Calculated properties

- Sc3CuAu2 [P4/mmm]: r2SCAN formation energy -0.66 eV/atom